Computed values

formula; system; method; remark; energy of the heaped or upright form less the flat-lying form [eV]
a 4-atom Co cluster on bare TiN(111), ending in Ti; unreacted with the surface; r²SCAN+rVV10; "this method missed its lab check; the slab's magnetism may be an artefact; its magnetic state differs between methods"; 1.62